{"formula": "Zn on Si's site near the interface of amorphous SiO2 on amorphous InGaZnO4", "case": "1.1 Å into the amorphous SiO2 from interface 1, at a site bonded to 4 O", "xc": "r2SCAN", "remark": "one site in one model; one charge is only metastable; includes a wider rearrangement of the stack; involves a charge at which the stack's own anions bond to each other; not converged with the cell's size; the same calculation in HSE06 missed its lab check", "+1/0 trap level above the valence band edge of amorphous InGaZnO4 [eV]": -0.02}
{"formula": "C_O with added H near the a-HfO2/a-InGaZnO4 interface", "case": "3.7 Å into the amorphous InGaZnO4 from interface 2", "xc": "r2SCAN", "remark": "one site in one model; one charge is only metastable; the passivant doesn't stay bonded at the defect; includes a wider rearrangement of the stack; its depth differs with its charge; the same calculation in HSE06 missed its lab check", "+5/+3 trap level above the valence band edge of amorphous InGaZnO4 [eV]": 2.73}
{"formula": "substitutional Zn on an Al site near the amorphous Al2O3/amorphous InGaZnO4 interface", "case": "1.3 Å into the amorphous Al2O3 from interface 2, at a site bonded to 4 O", "xc": "r2SCAN", "remark": "one site in one model; the glass itself may hold the carrier; the same calculation in HSE06 missed its lab check", "0/-1 trap level above the valence band edge of amorphous InGaZnO4 [eV]": 0.43}